Computed values

LDA run on gadolinium-doped tetragonal HfO₂ (space group P42/nmc) with Gd on 12.5% of its cation sites and compensating vacancies on 3.12% of its O sites, Hf₂₈Gd₄O₆₂ SQS supercell, one configuration, matched to the polar phase's (111) plane at -2% biaxial strain, own lowest-energy orientation (remark: not checked against measurements; the tetragonal cell is distorted, and is tetragonal only on average) finished: ε_∞ (mean) = 5.09
PBEsol run on tetragonal P42/nmc ZrO₂ with Sn substituting 3.12% of the cations, cell and ions relaxed to zero stress, single Zr₃₁SnO₆₄ SQS cell (remark: not checked against measurements) finished: ε_∞ (mean) = 5.57
PBEsol run on polar orthorhombic (Pca21) Hf0.5Zr0.5O2 with Sb on 6.25% of the cation sites and compensating vacancies on 1.56% of the O sites, stress-free, one quasi-random Hf15Zr15Sb2O63 cell (remark: not checked against measurements) finished: ε_∞ (mean) = 5.48
r2SCAN run on tetragonal P42/nmc HfO₂ with Si substituting 6.25% of the cations, Hf₃₀Si₂O₆₄ SQS supercell, one configuration, matched to the polar phase's (001) plane at +2% biaxial strain, own lowest-energy orientation (remark: not checked against measurements; the tetragonal cell is distorted, and is tetragonal only on average) finished: ε_∞ (mean) = 4.50
PBEsol run on ZrO₂ in the monoclinic P21/c phase with cation-site fractions of 6.25% Gd and 3.12% Si and a compensating O-site vacancy fraction of 1.56%, cell and ions relaxed to zero stress, single Zr₂₉Gd₂SiO₆₃ SQS cell (remark: not checked against measurements) finished: ε_∞ (mean) = 5.14
HSE06 run on P42/nmc-phase Hf₀.₅Zr₀.₅O₂ with 6.25% Y and 3.12% Ti cation substitution, compensated by vacancies on 1.56% of the O sites, cell and ions relaxed to zero stress, single Zr₁₅Hf₁₄Y₂TiO₆₃ SQS cell (remark: not checked against measurements) finished: ε_∞ (mean) = 4.57
LDA run on monoclinic ZrO₂, space group P21/c, with Lu on 12.5% and Ta on 12.5% of cation sites, cell and ions relaxed to zero stress, single Zr₂₄Lu₄Ta₄O₆₄ SQS cell (remark: not checked against measurements) finished: ε_∞ (mean) = 5.32
HSE06 run on HfO₂ in the tetragonal P42/nmc phase with 6.25% gadolinium and 6.25% tantalum substitution on the cation sublattice, cell and ions relaxed to zero stress, single Hf₂₈Gd₂Ta₂O₆₄ SQS cell (remark: not checked against measurements; the tetragonal cell is distorted, and is tetragonal only on average) finished: ε_∞ (mean) = 4.44
PBEsol run on Cr-doped monoclinic Hf₀.₅Zr₀.₅O₂ (P21/c) with Cr on 6.25% of cation sites and charge-compensating vacancies on 1.56% of O sites, cell and ions relaxed to zero stress, single Hf₁₅Zr₁₅Cr₂O₆₃ SQS cell (remark: not checked against measurements) finished: ε_∞ (mean) = 5.19
r2SCAN+rVV10 run on tetragonal (P42/nmc) ZrO2, clamped to the polar phase's (011) plane at -2% biaxial strain, in its own lowest orientation (remark: not checked against measurements) finished: ε_∞ (mean) = 5.12
r2SCAN+rVV10 run on monoclinic (P21/c) ZrO2 with La on 3.12% of the cation sites, Gd on 3.12% of the cation sites and compensating vacancies on 1.56% of the O sites, stress-free, one quasi-random Zr30LaGdO63 cell (remark: not checked against measurements) finished: ε_∞ (mean) = 4.85
LDA run on tetragonal (P42/nmc) HfO₂ doped with V on 12.5% of the cation sites and charge-compensating vacancies on 3.12% of the cation sites, cell and ions relaxed to zero stress, single Hf₂₇V₄O₆₄ SQS cell (remark: not checked against measurements; the tetragonal cell is distorted, and is tetragonal only on average) finished: ε_∞ (mean) = 5.48
r2SCAN+rVV10 run on tetragonal (P42/nmc) ZrO2 with Se on 1.56% of the anion sites, stress-free, Zr32O63Se cell (remark: not checked against measurements; the tetragonal cell is distorted, and is tetragonal only on average; the cell is held, and may deform if free) finished: ε_∞ (mean) = 5.17
HSE06 run on Mg-doped monoclinic Hf₀.₅Zr₀.₅O₂ (P21/c) with Mg on 9.38% of cation sites and charge-compensating vacancies on 4.69% of O sites, cell and ions relaxed to zero stress, single Zr₁₅Hf₁₄Mg₃O₆₁ SQS cell (remark: not checked against measurements) finished: ε_∞ (mean) = 4.20
PBEsol run on HfO₂ in the tetragonal P42/nmc phase with 6.25% yttrium and 6.25% tantalum substitution on the cation sublattice, Hf₂₈Y₂Ta₂O₆₄ SQS supercell, one configuration, matched to the polar phase's (001) plane at 0% biaxial strain, own lowest-energy orientation (remark: not checked against measurements; the tetragonal cell is distorted, and is tetragonal only on average) finished: ε_∞ (mean) = 5.13
r2SCAN+rVV10 run on cerium-doped tetragonal HfO₂ (P42/nmc) at 12.5% cation substitution, dopants stacked in consecutive adjacent cation planes normal to the polar structure's b axis, fully relaxed Hf₂₈Ce₄O₆₄ supercell (remark: not checked against measurements) finished: ε_∞ (mean) = 5.05
r2SCAN run on erbium-doped tetragonal Hf₀.₅Zr₀.₅O₂ (space group P42/nmc) with Er on 12.5% of its cation sites and compensating vacancies on 3.12% of its O sites, cell and ions relaxed to zero stress, single Hf₁₄Zr₁₄Er₄O₆₂ SQS cell (remark: not checked against measurements) finished: ε_∞ (mean) = 4.78
PBEsol run on tetragonal (P42/nmc) HfO2 with Cd on 9.38% of the cation sites and compensating vacancies on 4.69% of the O sites, stress-free, one quasi-random Hf29Cd3O61 cell (remark: not checked against measurements; the tetragonal cell is distorted, and is tetragonal only on average) finished: ε_∞ (mean) = 5.08
r2SCAN run on tetragonal (P42/nmc) ZrO2 with Ti on 6.25% of the cation sites, clamped to the polar phase's (111) plane at -2% biaxial strain, in its own lowest orientation, one quasi-random Zr30Ti2O64 cell (remark: not checked against measurements) finished: ε_∞ (mean) = 5.09
r2SCAN+rVV10 run on ZrO₂ in the tetragonal P42/nmc phase with 3.12% anion-site N substitution and compensating vacancies on 1.56% of the O sites, in its most stable orientation for a coherent match to the (001) plane of the polar polymorph under -2% biaxial strain, Zr₃₂O₆₁N₂ supercell (remark: not checked against measurements) finished: ε_∞ (mean) = 5.21
LDA run on Nb/N co-substituted polar orthorhombic Hf₀.₅Zr₀.₅O₂, Nb at 12.5% of the cation sublattice and N at 6.25% of the anion sublattice, cell and ions relaxed to zero stress, single Hf₁₄Zr₁₄Nb₄O₆₀N₄ SQS cell (remark: not checked against measurements) finished: ε_∞ (mean) = 5.85
r2SCAN+rVV10 run on HfO₂ in the monoclinic P21/c phase with cation-site fractions of 6.25% Y and 3.12% Si and a compensating O-site vacancy fraction of 1.56%, cell and ions relaxed to zero stress, single Hf₂₉Y₂SiO₆₃ SQS cell (remark: not checked against measurements) finished: ε_∞ (mean) = 4.45
r2SCAN+rVV10 run on polar orthorhombic (Pca21) ZrO2 with Y on 3.12% of the cation sites and F on 1.56% of the anion sites, stress-free, one quasi-random Zr31YO63F cell (remark: not checked against measurements) finished: ε_∞ (mean) = 5.00
r2SCAN run on HfO₂ in the monoclinic P21/c phase with cation-site fractions of 6.25% La and 6.25% Al and a compensating O-site vacancy fraction of 3.12%, cell and ions relaxed to zero stress, single Hf₂₈La₂Al₂O₆₂ SQS cell (remark: not checked against measurements) finished: ε_∞ (mean) = 4.44
r2SCAN+rVV10 run on Al,F-codoped monoclinic ZrO₂ (P21/c) with Al on 6.25% of cation sites and F on 3.12% of anion sites, cell and ions relaxed to zero stress, single Zr₃₀Al₂O₆₂F₂ SQS cell (remark: not checked against measurements) finished: ε_∞ (mean) = 4.72
r2SCAN+rVV10 run on HfO₂ in the monoclinic P21/c phase with cation-site fractions of 6.25% Al and 6.25% Sc and a compensating O-site vacancy fraction of 3.12%, cell and ions relaxed to zero stress, single Hf₂₈Al₂Sc₂O₆₂ SQS cell (remark: not checked against measurements) finished: ε_∞ (mean) = 4.45
HSE06 run on polar orthorhombic (Pca21) ZrO2 with Zn on 3.12% of the cation sites and Mo on 3.12% of the cation sites, stress-free, one quasi-random Zr30ZnMoO64 cell (remark: not checked against measurements) finished: ε_∞ (mean) = 4.71
HSE06 run on monoclinic (P21/c) HfO2 with Sc on 6.25% of the cation sites and Ta on 6.25% of the cation sites, stress-free, one quasi-random Hf28Sc2Ta2O64 cell (remark: not checked against measurements) finished: ε_∞ (mean) = 4.31
PBEsol run on scandium-doped tetragonal Hf₀.₂₅Zr₀.₇₅O₂ (space group P42/nmc) with Sc on 6.25% of its cation sites and compensating vacancies on 1.56% of its O sites, cell and ions relaxed to zero stress, single Zr₂₃Hf₇Sc₂O₆₃ SQS cell (remark: not checked against measurements) finished: ε_∞ (mean) = 5.45
PBEsol run on tetragonal P42/nmc ZrO₂ with Ti substituting 12.5% of the cations, Zr₂₈Ti₄O₆₄ SQS supercell, one configuration, matched to the polar phase's (111) plane at +2% biaxial strain, own lowest-energy orientation (remark: not checked against measurements; the tetragonal cell is distorted, and is tetragonal only on average) finished: ε_∞ (mean) = 5.64
r2SCAN+rVV10 run on lutetium-doped tetragonal Hf₀.₅Zr₀.₅O₂ (space group P42/nmc) with Lu on 6.25% of its cation sites and compensating vacancies on 1.56% of its O sites, Hf₁₅Zr₁₅Lu₂O₆₃ SQS supercell, one configuration, matched to the polar phase's (111) plane at 0% biaxial strain, own lowest-energy orientation (remark: not checked against measurements) finished: ε_∞ (mean) = 4.88
LDA run on monoclinic (P21/c) ZrO2 with Te on 12.5% of the cation sites, stress-free, one quasi-random Zr28Te4O64 cell (remark: not checked against measurements) finished: ε_∞ (mean) = 5.61